First-principles data

Formula & Space group & Method & Result \\
\hline
Ti$_{5}$CN$_{4}$ & I4/m & PET-OMat-S (machine-learned potential) & formation energy -1.62 eV/atom \\
CoCu & R$\bar{3}$m & SevenNet-0 (machine-learned potential) & elastic Debye temperature 354.5 K \\